PET-OMat-S (machine-learned potential) run on Ta6GaSb [#200] finished: formation energy per atom = -0.09 eV/atom
GGA-PBEsol run on VIrCo [#194], (0001) biaxial strain, ε_∥ = +1.5%, ε_⊥ = 0 (remark: without LO-TO splitting) finished: highest phonon wavenumber at q = 0 (without LO–TO splitting) = 281 cm^-1
r²SCAN run on TaRh2 [#65], biaxial ε_∥ = -1.6%, (001) plane finished: density of states within about 0.2 eV of the Fermi energy = 0.477 states/eV per atom, ΔE vs. the undeformed cell = 9.790 meV atom⁻¹, avg. in-plane stress (+ = tension) = -6.787 GPa
r2SCAN+SOC run on Li3O [#162] finished: density of states within about 0.2 eV of the Fermi energy = 0.103 states/eV per atom